We ran DD-PBE0 on HSE06 geometries on Mg on Hf's site next to interstitial H in HfZrO4 (Pc) (polar orthorhombic phase, Hf and Zr in alternate (001) planes, charge 0, spin 1/2, about C1 symmetry, nucleus: Zr with 7 O at 2.02 to 2.28 Å, 2.27 Å from the atom with the most spin) (remark: this charge is never the stable one; the isotropic part lacks core polarization) and found that its Zr-91 spin-dipolar hyperfine constant A_dip (A∥ = A_iso + 2A_dip) is 0.25 MHz.
We ran rev-vdW-DF2//r2SCAN+rVV10 on the reaction O-H* + BCl3 → O-BCl2* + HCl (first ligand exchange) on wurtzite ZnO(101̄0), hydroxylated with 3.0 nm⁻² terminal OH, 3.0 nm⁻² bridging OH and 3.0 nm⁻² H₂O (1.34 nm² cell) (remark: r2SCAN+rVV10 missed its lab check on barriers; other bonds change too; the path ends above the lowest product, and the step's own rise may be far lower; the products lie above the transition state; the saddle covers only part of the step) and found that its overall activation energy, largest rise from any state to a later one, with desorption included is 0.96 eV.
When a Zn atom (bonded to 4 O; 3.61 Å from the defect) (the lower in coupling of 2 such) at an O vacancy holding two H (charge +2; as one H on metal and a hydroxyl; the missing O was bonded to 3 In and 1 Zn; nearest metals In at 2.1 Å, In at 2.2 Å, Zn at 2.7 Å, In at 2.7 Å and Zn at 2.9 Å) in amorphous In-Ga-Zn-O (In:Ga:Zn = 3:1:1) is calculated with HSE06 on r2SCAN geometries (remark: such values missed their lab check; a learned potential made the glass), the QCC C_Q for Zn-67 is -34.0 MHz.
When an O atom (bonded to 4 In; 3.23 Å from the defect) at interstitial H (charge +1; as a hydroxyl; nearest metals In at 2.6 Å, In at 2.8 Å, In at 2.9 Å, In at 2.9 Å and In at 3.1 Å) in a-In-Zn-O (cation ratio In:Zn = 5:1) is calculated with HSE06 on r2SCAN geometries (remark: such values missed their lab check; a learned potential made the glass), the C_Q (e²qQ/h) of ¹⁷O is 1.91 MHz.
We ran r2SCAN on Sn-substituted InSb (F-43m, 6.25% Sn occupancy on the In site, 9.0×10²⁰ cm⁻³) (periodic array of neutral dopants, at the undoped r2SCAN+rVV10 lattice, no spin-orbit coupling) (remark: the same calculation in HSE06 missed its lab check; the mass is rough, as the band is strongly mixed; the sampled k-points may miss some valleys) and found that its optical effective mass of the conduction electrons is 0.206 m_e and its intraband plasma frequency is 2.46 eV.
When gaseous Hf(EtCp) (name: (ethylcyclopentadienyl)hafnium) is calculated with CCSD(T)//ωB97X-D3(BJ) (remark: not checked against measurements; spin-contaminated), the vertical IP is 6.06 eV and the EA_v is 0.26 eV.
When the reaction Ru(acac)2(CO)2* → Ru(acac)(CO)2* + acac* on Al/Ru-terminated RuAl(110) (acac: acetylacetonate) is calculated with optB88-vdW//rev-vdW-DF2 (remark: the same calculation in rev-vdW-DF2 missed its lab check; DFT didn't follow the whole path), the activation barrier relative to the adsorbed reactant is 0.73 eV and the apparent activation energy relative to the gas-phase reactant is -2.28 eV.
When Cuᵢ–Sr_Hf in monoclinic HfO₂ (charge +2, spin 1/2, about C1 symmetry, nucleus: Hf with 7 O at 2.01 to 2.33 Å, 2.08 Å from the atom with the most spin) is calculated with DD-PBE0 on HSE06 geometries (remark: the isotropic part lacks core polarization), the ¹⁷⁷Hf isotropic hyperfine parameter a_iso is -26.1 MHz and the ¹⁷⁷Hf anisotropic hyperfine parameter b (A∥ = a + 2b) is -0.78 MHz.
We ran RPBE ΔSCF on r2SCAN+rVV10 geometries on a surface Ti atom (bonded to 5 N, and to C of the adsorbate; 0.1 Å below the adsorbate-free surface's top heavy atom) beside intact adsorbed MgCp2 on bare TiN(100) (coverage 0.86 per nm²) (remark: its lab check passed, but had no case like this; partly dissociated, with a bond stretched by over 18%) and found that its Ti 2p3/2 core-level shift with respect to the substrate line is 0.09 eV.
We ran r2SCAN+rVV10 on Zn_2 on W(110)-(2×1)-O (0.5 ML, threefold hollow sites) (lowest form found, unreacted with the surface) (remark: this method missed its lab check) and found that its binding energy per atom relative to isolated adatoms (positive = bound) is 0.19 eV, its adatom detachment energy (one atom, final state an isolated adatom) is 0.38 eV, its formation energy per atom with respect to bulk metal is 0.37 eV and its binding energy per atom relative to free atoms (positive = bound) is 1.32 eV.
We ran r2SCAN+rVV10 on the etch step (*Ge)GeF3 + H2O(g) → *GeH + GeF3(OH)(g) (H2O breaking the last Ge-Ge back bond; once the site has reacted with 2 F2) on Ge(111), with one F on each top Ge atom (1.25 nm² cell) (remark: an adsorbed atom starts beneath the surface; its k-points omit Γ, so the gap may be too wide) and found that its calculated band gap of the thin slab before the reaction step, including surface states is 1.49 eV.
When an O atom (neighbours Ga at 1.88 Å (which has 4 O), Zn at 2.11 Å (5 O), In at 2.19 Å (5 O), In at 2.19 Å (4 O); 4.16 Å from the defect) at an O vacancy holding one H (charge 0; as H on metal; the missing O was bonded to 2 In and 1 Zn; nearest metals In at 2.0 Å, Zn at 2.1 Å, In at 2.6 Å, Ga at 3.2 Å and Ga at 3.3 Å) in amorphous InGaZnO₄ generated with a cooling rate of 270 K/ps is calculated with HSE06 on r2SCAN geometries (remark: not checked against measurements; a learned potential made the glass; it may ionize in a larger cell; this form is never the stable one in HSE06), the isotropic ¹⁷O hyperfine constant a_iso is -97.0 MHz, the smallest-magnitude ¹⁷O A-tensor principal component is -87.0 MHz, the ¹⁷O hyperfine tensor eigenvalue of second-largest magnitude is -87.0 MHz and the principal value of A(¹⁷O) with the largest magnitude is -116 MHz.
We ran rev-vdW-DF2 on the cyclo[CCCHCHCHCH] surface species on rhodium (100) and found that its nearest surface Rh distance from adsorbate C is 2.01 Å and its longest intra-adsorbate C-C bond length is 1.43 Å.
We ran HSE06-D3(BJ)//r2SCAN+rVV10 on the etch step (*Ge)(*Si)(*SiH)Ge(OH) + H2O(g) + H2O(g) → (*Ge)(*Si)Ge(OH)2 + *SiH2 + H2O(g) (H2O breaking the Ge-Si dimer bond, with a second H2O as the proton's relay) on Si₀.₅Ge₀.₅(100)-(2×1):H (one H per dimer atom) (at the Ge that starts bonded to O at 1.81, Si at 2.40, Si at 2.48 and Ge at 2.45 Å, whose 2.48 Å bond breaks, 1.22 nm² cell) (remark: its k-points omit Γ, so the gap may be too wide; one random arrangement of the alloy) and found that its calculated band gap of the thin slab before the reaction step, including surface states is 2.04 eV, its HOMO level of the slab before the etch step (E_vac = 0) is -5.27 eV, its lowest unoccupied orbital energy of the initial slab on the absolute vacuum scale is -3.23 eV, its calculated gap between the highest occupied and lowest unoccupied levels of the thin slab, surface states included, after the step and loss of any gaseous product is 2.12 eV, its vacuum-referenced energy of the slab's highest occupied state after reaction and desorption of any volatile product is -5.16 eV and its vacuum-aligned lowest unoccupied level of the product slab, free of gaseous products is -3.04 eV.
When an ordered monolayer of the sulfonic acid C12H26O3S (R-SO3H → RSO3* + H*, R = dodecyl, H* on a surface anion) on clean hexagonal La₂O₃(0001) (3.74 molecules per nm², 2 per cell) is calculated with BEEF-vdW on rev-vdW-DF2 geometries (remark: this kind of calculation missed its lab check; such changes were mostly too negative; includes a rearrangement of the surface), the ΔΦ (vacuum level shift, no band bending) is -1.00 eV.
When the reaction Mo(cyclo[CCHCHCHCH])(Cp)* → Mo(Cp)* + cyclo[CCHCHCHCH]* on Mo/Si-terminated tetragonal MoSi2(110) is calculated with harmonic transition-state theory on optB88-vdW//rev-vdW-DF2 (remark: the same calculation in rev-vdW-DF2 missed its lab check on barriers; the saddle has no imaginary mode on a rigid slab), the log₁₀(k_−1/s⁻¹), reverse step, per site with θ = 1 for each reacting adsorbate, T = 300 °C is 8.2.
When the removal of one surface atom as Ag(g) on Br-covered Ag(111) at a coverage of 13.9 Br atoms/nm², starting from the clean surface (0.86 nm² cell) is calculated with RPBE//r2SCAN+rVV10 (remark: not checked against measurements; a rebuilt layer, which a real surface needn't reach; an upper bound), the lowest removal energy found among the sites, with any ligands supplied by the surface is 2.26 eV.
We ran HISS on the nitrogen vacancy with an added hydrogen atom near the interface of Al₂O₃ deposited on GaN(0001) (0.9 Å into the GaN from interface 2, the N face, (000-1), of GaN against Al2O3) (remark: one site in one model; includes a wider rearrangement of the stack; the passivant doesn't stay bonded at the defect; an unsure charge correction; not checked against measurements) and found that its BE w.r.t. free H atom (positive = bound, midgap EF in GaN) is 2.15 eV.
We ran collision-limit rate theory on PBE0-D3(BJ)//ωB97X-D3(BJ) on the gas-phase ligand exchange via proton transfer HfF₄ + HN(CH₃)₂ → Hf(N(CH₃)₂)F₃ + HF (remark: the same calculation in ωB97M-V missed its lab check on rates; no saddle was found, and the real rate may be far lower; the pair may be trapped as a complex; a second search found a slower path, over a saddle) and found that its log10 of an upper bound on the high-pressure-limit rate coefficient in cm³ molecule⁻¹ s⁻¹ at 100 °C is -23.2, its log10 of an upper bound on the high-pressure-limit rate coefficient in cm³ molecule⁻¹ s⁻¹ at 200 °C is -20.3, its log10 of an upper bound on the high-pressure-limit rate coefficient in cm³ molecule⁻¹ s⁻¹ at 300 °C is -18.4 and its log10 of an upper bound on the high-pressure-limit rate coefficient in cm³ molecule⁻¹ s⁻¹ at 400 °C is -17.0.
We ran rev-vdW-DF2 on a single Fe adatom supported on a WS₂ monolayer sheet (remark: the same calculation in r2SCAN+rVV10 missed its lab check on metal adatoms) and found that its adatom adsorption energy E_ads (gas-phase atom as zero, negative if bound) is -1.953 eV.
We ran harmonic transition-state theory on rev-vdW-DF2 on H transfer from HCOOH* to Me-amd* to form HMe-amd* and HCOO* on Co(0001) (HMe-amd: N,N'-dimethylacetamidine, Me-amd: N,N'-dimethylacetamidinate) (remark: this method missed its lab check on barriers) and found that its log₁₀(k1/s⁻¹), forward step, per site with θ = 1 for each adsorbed reactant, T = 200 °C is 10.1, its log₁₀(k1/s⁻¹), forward step, per site with θ = 1 for each adsorbed reactant, T = 300 °C is 10.5, its log₁₀(k1/s⁻¹), forward step, per site with θ = 1 for each adsorbed reactant, T = 400 °C is 10.8 and its log₁₀(k_−1/s⁻¹), reverse step, per site with θ = 1 for each reacting adsorbate, T = 300 °C is 8.5.
When the band of the C-C stretch of CH3 bonded to C (mixed with the rock of CH3 bonded to C; the 2nd highest in wavenumber of 3 such; 2 modes per cell) at the reacting site after the step N-H* + Mo(NtBu)2(NMe2)2 → N-Mo(NtBu)2(NMe2)* + HNMe2 on β-Si₃N₄(0001) covered with NH₂ (6.0 nm⁻²) and NH (6.0 nm⁻²) (1.5 nm² cell) is calculated with PBEsol (remark: such values missed their lab check in r2SCAN+rVV10; the product may have lower forms), the harmonic vibrational frequency (intensity-weighted average) is 892 cm-1.
We ran PBEsol on the band of the O-H stretch of hydrogen-bonded OH bonded to Al (one mode per cell) at the reacting site after the step O-H* + SiMe3(NMe2) → O-SiMe3* + HNMe2 on OH/H-terminated AlN(101̄0) (one OH on each surface Al, one H on each surface N) (0.9 nm² cell) (remark: the product may have lower forms) and found that its band position (harmonic approximation) is 3505 cm-1.
When the ligand transfer F* + SiCl(CH3)3 → Cl* + SiF(CH3)3, which hands Cl to a top Al atom (originally bonded to 6 F) on α-AlF₃(011̄2) at its sixfold-coordinated site (1.92 nm² cell) is calculated with r2SCAN+rVV10, the r(Cl-Al) at the TS, bond formed is 2.24 Å, the r(Si-F) at the TS, bond formed is 2.22 Å, the Si-Cl separation at the saddle point (bond broken in the reaction) is 2.61 Å, the F-Al separation at the saddle point (bond broken in the reaction) is 2.91 Å and the lower bound on the magnitude of the transition-state imaginary frequency is 140 cm-1.